DFT results

An O atom (bonded to 1 Al at 1.80 Å and 3 Hf at 2.21 to 2.33 Å; 2.6 Å from the defect's centre; 1.5 Å into the amorphous HfO2 from the interface) at interstitial H (charge -1; 0.1 Å into the amorphous HfO2 from the interface) in a stack of amorphous HfO2 on amorphous Al2O3 was studied in r2SCAN ΔSCF on HSE06 geometries (remark: atoms' shifts narrowly missed their lab check; one small model of the interface; includes a wider rearrangement of the stack), where its E_B(O 1s, with defect) − E_B(O 1s, same atom without defect) equals -0.16 eV. Within LAK ΔSCF on r2SCAN geometries, an O atom (of a hydroxyl; neighbours In at 2.17 Å (which has 5 O), In at 2.26 Å (6 O), Zn at 2.26 Å (5 O); H at 0.971 Å; 0.97 Å from the defect) at interstitial H (charge +1; as a hydroxyl; nearest metals In at 2.6 Å, Zn at 2.7 Å, In at 2.8 Å, Zn at 2.9 Å and In at 3.0 Å) in amorphous In-Ga-Zn oxide (In:Ga:Zn = 1:2:1) (remark: a learned potential made the glass; without the cell's charged background, about 0.2 eV higher per unit of positive charge) is found to have an O 1s core-level shift (CLS) from the mean O binding energy in the pristine film of 1.68 eV. An O atom (bonded to 3 Al at 1.81 to 1.88 Å; 5.4 Å from the defect's centre; 3.2 Å into the amorphous Al2O3 from the interface at the Ga face (0001) of GaN) at an O vacancy (charge 0; 1.1 Å into the amorphous Al2O3 from the interface at the Ga face (0001) of GaN) in a stack of Al₂O₃/GaN(0001) was studied in PBEsol ΔSCF on HSE06 geometries (remark: atoms' shifts narrowly missed their lab check; one small model of the interface; the glass has partly ordered; not converged with the cell's size), where its E_B(O 1s, with defect) − E_B(O 1s, same atom without defect) equals -0.13 eV and its O 1s binding-energy shift excluding final-state screening, vs. the same atom with no defect equals -0.15 eV. Within r2SCAN ΔSCF on HSE06 geometries, an O atom (bonded to 1 H at 0.96 Å and 1 Si at 1.61 Å with an angle of 115°; 3.1 Å from the defect's centre; 4.5 Å into the amorphous SiO2 from the interface) at a Si dangling bond (backed by two O and one Si) with added F (charge 0; 1.6 Å into the amorphous SiO2 from the interface) in a stack of SiO2 on Si(111) (remark: atoms' shifts narrowly missed their lab check; one small model of the interface) is found to have an E_B(O 1s, with defect) − E_B(O 1s, same atom without defect) of -0.45 eV. Within PBEsol ΔSCF on r2SCAN+rVV10 geometries, an O atom (bonded to C, and to Ga of the surface; accepting an H bond from O) of intact adsorbed acetylacetone (enol) on bare In₀.₅Ga₀.₅As(110) surface (coverage = 0.69/nm2) (remark: not checked against measurements; the alloy is an ordered stand-in; less sure, as electrons probably drifted into a level that the hole pulls down) is found to have an O 1s binding energy shift relative to O bonded to C in gas-phase acetylacetone of 0.08 eV. Within HSE06 ΔSCF, an O atom (bonded to 2 Hf at 1.90 to 1.92 Å with an angle of 141°; 2.7 Å from the defect's centre; 0.7 Å into the monoclinic HfO2 from the interface) at an O vacancy (charge 0; 3.4 Å into the monoclinic HfO2 from the interface) in a stack of monoclinic HfO₂(001)/amorphous SiO₂ stack (remark: atoms' shifts narrowly missed their lab check; one small model of the interface) is found to have an E_B(O 1s, with defect) − E_B(O 1s, same atom without defect) of -0.04 eV. An O atom (bonded to 2 Si at 1.60 to 1.64 Å with an angle of 150°; 3.0 Å from the defect's centre; 4.2 Å into the amorphous SiO2 from the interface) at interstitial H (charge -1; 4.5 Å into the amorphous SiO2 from the interface) in a stack of SiO₂ on Si₀.₇₅Ge₀.₂₅(001) pseudomorphic to Si was studied in HSE06 ΔSCF (remark: atoms' shifts narrowly missed their lab check; one small model of the interface; the alloy is an ordered stand-in), where its ΔBE(O 1s) vs. the interior mean of defect-free amorphous SiO₂ equals -1.11 eV. An O atom (bonded to 1 Si at 1.69 Å and 2 Al at 1.85 to 1.94 Å; 4.7 Å from the defect's centre; 0.8 Å into the amorphous Al2O3 from the interface) at an O vacancy (charge +1; spin moment 1 μB; 2.6 Å into the amorphous Al2O3 from the interface) in a stack of non-crystalline Al₂O₃ layer over a non-crystalline SiO₂ underlayer was studied in r2SCAN ΔSCF on HSE06 geometries (remark: atoms' shifts narrowly missed their lab check; one small model of the interface; the mean of any spin-split line), where its ΔBE(O 1s) vs. the interior mean of defect-free amorphous Al₂O₃ equals 1.82 eV.